DFT results

compound	symmetry	system	theory	remark	result
oxygen interstitial close to the amorphous HfO$_{2}$/amorphous InGa$_{3}$Zn$_{2}$O$_{8}$ interface	-	0.4 Å into the amorphous InGa3Zn2O8 from interface 2, bonded to 1 Ga + 1 Hf + 1 O at charge 0, bonded to 1 Ga + 2 Hf + 1 Zn at charge -2	HSE06 hybrid DFT	one site in one model; this method missed its lab check	isotropic O-17 hyperfine coupling of the atom with the most spin (charge state -1) -57.9 MHz
amorphous SiO$_{2}$ with a free OH surface concentration of 1.4 × 10¹⁴ cm⁻²	-	one impact of a neutral 25 eV Ne atom, incident along the normal, on a line that passes 0.34 Å from O 0.6 Å below the top and 1.46 Å from Si 1.2 Å below the top, slab at 0 K, depths below the host's highest atom, negative above it	r2SCAN molecular dynamics	the total energy wasn't well conserved; one trajectory, not a mean; a learned potential made the glass	kinetic energy of the projectile (at 0.8 fs) 24.99 eV; kinetic energy of the projectile (at 5.1 fs) 24.64 eV; kinetic energy of the projectile (at 9.4 fs) 20.48 eV; kinetic energy of the projectile (at 13.6 fs) 6.64 eV; kinetic energy of the projectile (at 16.9 fs) 2.61 eV; kinetic energy of the projectile (at 29.6 fs) 2.73 eV
a-InGaZnO (In:Ga:Zn = 5:1:6)	-	In atom (with a share of the trapped electrons; neighbours O at 2.13, 2.13 and 2.22 Å; nearest metal Ga at 2.95 Å; 1.57 Å from the defect) at an O vacancy (charge 0; the missing O was bonded to 2 In and 1 Ga; nearest metals In at 1.6 Å, Ga at 1.7 Å, In at 2.4 Å, Zn at 3.3 Å and In at 3.6 Å)	r2SCAN ΔSCF	not checked against measurements; a learned potential made the glass; it may ionize in a larger cell	core-level In 3d binding-energy shift (relative to its element's mean in the defect-free film) -0.50 eV
sapphire (Al$_{2}$O$_{3}$)	-	Na substituting for Al (Na$_{Al}$), charge +1, spin 3/2, about C3 symmetry, nucleus: Al with 6 O at 1.83 to 2.00 Å, 1.86 Å from the atom with the most spin, mean of 3 alike	r2SCAN on HSE06 geometries	the ground state is unsure; the sign means little, as η is near 1	quadrupole coupling eQVzz/h of ²⁷Al -2.01 MHz
MoN	Pnma, #62	O interstitial migration, at rest O takes a site of N and pushes that atom out	RPBE on rescaled r2SCAN geometries	not checked against measurements; the lowest interstitial has a host atom off its site, which may take a high barrier to reach; in the undisturbed crystal it would dissolve less, bind to vacancies much more strongly and perhaps move faster; the small cell strains the saddle, raising its energy; one hop wasn't confirmed by a DFT saddle, so a barrier may be higher; a lower path may have been missed; reaching this path from the most stable site may cost more	migration barrier for diffusion in three dimensions (without zero-point energy) 3.17 eV; migration barrier for diffusion in three dimensions (with zero-point energy from r2SCAN) 3.20 eV
stibnite Sb$_{2}$S$_{3}$	Pnma, #62	Mg interstitial (Mg$_{i}$), with the pure elements as reservoirs	r2SCAN+rVV10 with HSE06 band edges	a lower state may be missing; not checked against measurements	formation energy with Fermi level in mid gap -1.78 eV; most stable charge with Fermi level in mid gap 2 e
bare CoSi2(111), ending in a Si-Co-Si trilayer	-	ordered monolayer of the phosphonic acid C18H39O3P (R-PO(OH)2 → RPO3H* + ½ H2, R = octadecyl), 3.28 molecules per nm², 2 per cell	BEEF-vdW on rev-vdW-DF2 geometries	not checked against measurements	reaction energy per molecule (from the uncoated surface and the gas, negative if favourable) -2.82 eV; work function of the uncoated surface 5.37 eV
AlTa$_{2}$C	P6$_{3}$/mmc, #194	Sn substituting for C (Sn$_{C}$)	r2SCAN meta-GGA	-	magnetic moment of Sn 0 μB; relaxation volume 24.4 Å³; shortest Sn-Ta distance 2.49 Å; shortest Sn-C distance 3.09 Å
amorphous Ga-Zn oxide (Ga:Zn = 5:1)	-	Ga atom (bonded to 4 O; 3.43 Å from the defect) at interstitial H (charge -1; as a hydroxyl; nearest metals Ga at 2.5 Å, Zn at 2.5 Å, Ga at 2.6 Å, Ga at 2.7 Å and Ga at 2.9 Å)	r2SCAN meta-GGA	not checked against measurements; a learned potential made the glass; metals trap two of the electrons; without the cell's charged background, about 0.2 eV higher per unit of positive charge; with the core hole its sign may differ	initial-state Ga 1s binding-energy shift (relative to its element's mean in the defect-free film) 0.15 eV; initial-state Ga 1s binding-energy shift (relative to the same atom without the defect) 0.11 eV
ZnO	P6$_{3}$mc, #186	wurtzite structure, in tension along [2-1-13], other stresses relaxed	RPBE	not checked against measurements	engineering tensile strain at the peak stress 20 %
diamond(100)-(2×1) with each dimer atom capped by one H	-	etch step (*C)2(*CH)CH + HCl(g) → (*C)2(*CH)CCl + H2(g) (HCl replacing H), 1.01 nm² cell	rev-vdW-DF2//r2SCAN+rVV10	r2SCAN+rVV10 missed its lab check on barriers	activation barrier (from the adsorbed state) 3.03 eV; transition-state energy (relative to the separated reactants) 2.90 eV; reverse barrier (from the adsorbed products) 2.45 eV; overall barrier (largest rise from any state to a later one, desorption included) 3.03 eV
a-HfO$_{2}$ (6.7 F/nm²)	-	C atom (bonded to 3 H and In, and to Hf of the surface) of intact adsorbed InMe3, coverage 0.84 per nm²	r2SCAN on r2SCAN+rVV10 geometries	one small patch, and a learned potential made the glass; the surface is metastable, as it has a lower form	Bader charge of C (ground state) -0.49 e; Bader charge of C (with the core hole, counting its charge) -1.24 e; adsorbate's gain of Bader electrons with the core hole (which overstates the charge transfer) 0.15
a-In-Zn-O (cation ratio In:Zn = 2:1)	-	Zn atom (bonded to 4 O; to 5 O without the defect; 2.35 Å from the defect) at an O vacancy (charge +2; the missing O was bonded to 4 In and 1 Zn; nearest metals In at 2.3 Å, In at 2.3 Å, Zn at 2.4 Å, In at 2.4 Å and In at 2.5 Å)	HSE06 on r2SCAN geometries	such values missed their lab check; a learned potential made the glass	quadrupole coupling C_Q of ⁶⁷Zn 32.5 MHz
vapor-phase conversion of Ru(CO)$_{4}$ into RuHF(CO)$_{4}$ via HF oxidative addition	-	-	ωB97X-D3(BJ)	-	activation entropy at 298 K and 1 bar (from separated reactants, singlet path) -138.3 J/(mol K); zero-point contribution to the activation enthalpy (from separated reactants, singlet path) -3.1 kJ/mol
zircon-type ZrSiO$_{4}$	-	H-La pair (H$_{i}$–La$_{Zr}$), charge -1, spin 1/2, about C1 symmetry, nucleus: Si with 4 O at 1.59 to 1.68 Å, 3.94 Å from the atom with the most spin	PBEsol on HSE06 geometries	this charge is never the stable one	net spin on the atom (in its Voronoi cell) 0.001 electrons
clean Si(111)-(2×2) with adatoms	-	reaction Sb2(g) → Sb2* (adsorption of a growth species), 1.54 nm² cell	rev-vdW-DF2//r2SCAN+rVV10	not checked against measurements; a bond of the slab itself opens	adsorption energy (negative if bound) -3.58 eV
C$_{2}$H$_{4}$/β-Ga$_{2}$O$_{3}$(010) adsorption system, bare surface	-	coverage 0.73 per nm², intact	r2SCAN+rVV10	the surface is metastable, as it has a lower form; a bond of the surface opens	net Bader charge on the adsorbate 0.23 e; vacuum level shift on adsorption -0.35 eV
the reaction RhO(chd)* → RhO* + chd* on Rh(100)	-	chd: 1,3-cyclohexadiene	RPBE//rev-vdW-DF2	this method puts whole depositions too far uphill	reaction energy (each species adsorbed separately) 0.03 eV
gas-phase protolysis Ir(acac)(cod) + (CH3)2NNH2 → Ir(CH3N(CH3)NH)(cod) + Hacac	-	Hacac: acetylacetone (enol), acac: acetylacetonate, cod: 1,5-cyclooctadiene	ωB97X-D3(BJ)	-	Ir-O distance (reacting bond in the first reactant) 2.06 Å; Ir-O Mayer bond order (reacting bond in the first reactant) 0.87; Hirshfeld charge on the Ir in the first reactant 0.20 e; H-N distance (reacting bond in the second reactant) 1.01 Å; H-N Mayer bond order (reacting bond in the second reactant) 0.99
missing oxygen atom near the interface of o-HfO$_{2}$(100) on a-SiO$_{2}$	-	4.6 Å into the amorphous SiO2 from interface 2, at a site bonded to 2 Si	HSE06 hybrid DFT	one site in one model; not converged with the cell's size; this method missed its lab check	effective correlation energy U (charge +1) -2.91 eV
H loss from adsorbed cyclopentadienyl to give cyclo[CCHCHCHCH]* and H* on Ir(100)	-	-	rev-vdW-DF2	this method missed its lab check	activation barrier from the adsorbed reactant 1.29 eV
a-InGaZnO (In:Ga:Zn = 2:3:1)	-	O atom (bonded to 1 In, 1 Ga and 1 Zn; 3.62 Å from the defect) at an O vacancy holding two H (charge +2; as one H on metal and a hydroxyl; the missing O was bonded to 2 In and 1 Ga; nearest metals Ga at 1.8 Å, In at 2.1 Å, In at 2.5 Å, Ga at 2.9 Å and Zn at 3.1 Å)	HSE06 on r2SCAN geometries	such values missed their lab check; a learned potential made the glass; the sign means little, as η is near 1	quadrupole coupling C_Q of ¹⁷O -5.70 MHz
As vacancy in the interfacial region between HfO$_{2}$ and the Ga-terminated GaAs(001) substrate	-	4.7 Å into the GaAs from interface 1, the upper cation-terminated (001) face of GaAs against HfO2, at a site bonded to 4 Ga	HISS	one site in one model; the same calculation in HSE06 missed its lab check	effective correlation energy U (charge +2) -0.20 eV; effective correlation energy U (charge +1) 1.01 eV
the gas-phase oxidative addition Rh(Me-amd)(CO)2 + H2O → RhH(Me-amd)(OH)(CO)2	-	Me-amd: N,N'-dimethylacetamidinate	r2SCAN-D4//ωB97X-D3(BJ)	the same calculation in ωB97M-V missed its lab check on transition metals' reaction enthalpies; a species has a lower, rearranged form	reaction enthalpy at 298 K 66.6 kJ/mol
hydrogen-covered (000$\bar{1}$) surface of 4H-SiC	-	reaction NH2(g) + H* → NH3(g) (abstraction by a radical) at a surface C atom, 0.98 nm² cell	rev-vdW-DF2//r2SCAN+rVV10	r2SCAN+rVV10 missed its lab check on barriers	activation barrier (from the adsorbed state) -0.05 eV; transition-state energy (relative to the separated reactants) -0.24 eV; reverse barrier (from the adsorbed products) 0.49 eV; overall barrier (largest rise from any state to a later one, desorption included) 0.23 eV
amorphous In-Ga-Zn oxide (In:Ga:Zn = 2:1:1)	-	O atom (bonded to 2 In and 1 Ga; 3.21 Å from the defect) at interstitial H (charge -1; as H on metal; nearest metals In at 1.8 Å, In at 2.7 Å, Zn at 2.8 Å, Zn at 2.9 Å and Zn at 3.5 Å)	HSE06 on r2SCAN geometries	such values missed their lab check; a learned potential made the glass; usually not the lowest form at this charge	quadrupole coupling C_Q of ¹⁷O 5.70 MHz
Mo vacancy near the amorphous HfO$_{2}$/monolayer MoS$_{2}$ interface	-	3.1 Å into the monolayer MoS2 from interface 2, at a site bonded to 6 S	HSE06+D3(BJ)	one site in one model; not converged with the cell's size; a broken-symmetry spin state; this method missed its lab check	vertical level above valence band of monolayer MoS2 (charge +3 to +2) 0.71 eV; relaxation energy after the vertical transition (charge +3 to +2) 0.08 eV; vertical level above valence band of monolayer MoS2 (charge +2 to +3) 0.17 eV; relaxation energy after the vertical transition (charge +2 to +3) 0.46 eV; mass-weighted displacement ΔQ between the charge states (+3/+2) 3.1 amu^½ Å
AlTi$_{2}$C	P6$_{3}$/mmc, #194	V_Ti–Ar complex, Ar next to 5 Ti and 7 Al, one Al atom moved from its own site to a site of Ti, including the vacancy's formation, Ar taken from Ar gas, removed Ti referred to the pure element	PBEsol on rescaled r2SCAN geometries	not checked against measurements	solution energy (without zero-point energy) 6.22 eV; solution energy (with zero-point energy from r2SCAN) 6.25 eV
zincblende GaAs	F$\bar{4}$3m, #216	Mo substituting for Ga (Mo$_{Ga}$), net spin 2 μB at charge +1 and 1 μB at charge 0	HSE06 hybrid DFT	the spin is unsure	transition level above valence band (+1/0) 0.79 eV; transition level below conduction band (+1/0) 0.56 eV
adsorbate-free Al(111)	-	C atom (in C11H10Co2O5; bonded to O and Co; one of 5 alike) of the adsorbed product of the step CCTBA → CO* + C11H10Co2O5* (CCTBA dissociates at its Co-C bond), coverage 0.91 per nm²	RPBE ΔSCF on r2SCAN+rVV10 geometries	its lab check passed, but had no case like this; the product may have lower forms	core-level C 1s binding energy (from the Fermi level, calibrated to one measured line) 286.37 eV
IrSi	Pnma, #62	V_Ir–I complex, I next to 6 Si and 4 Ir	RPBE on rescaled r2SCAN geometries	not checked against measurements; the lowest interstitial has a host atom off its site, which may take a high barrier to reach; the small cell strains the interstitial, raising its energy	binding energy of interstitial I to the vacancy (positive if they attract, without zero-point energy) 2.16 eV; binding energy of interstitial I to the vacancy (positive if they attract, with zero-point energy from r2SCAN) 2.16 eV
GaN(10$\bar{1}$0) with one OH on each top Ga and one H on each top N, with adsorbed O$_{2}$	-	coverage 1.01 per nm², intact	HSE06-D3//r2SCAN+rVV10	not checked against measurements	adsorption energy (negative if bound) -0.12 eV